First-principles data

According to HSE06, the (001) surface of Cu₅Ni₆Ta in P2/m (18.4 Å film) has an E_vac − EF of 4.60 eV.

According to MS0, the (100) surface of GeSi₅ in Pmn2₁ (7.7 Å film, hydrogen-capped) has a calculated min. direct gap of 1.868 eV.

At the PBEsol level, a (001) surface slab of Pt₂Mo (about 12 Å thick, with Au for the outermost Pt) shows an average DOS within approximately ±0.2 eV of the Fermi level of 0.751 states/eV per atom.

At the r2SCAN+D3(BJ) level, SnSiS₂Te₂ in P2₁ (remark: doubtful) shows a reciprocal of the direction-averaged inverse hole effective mass of 1.765 m_e.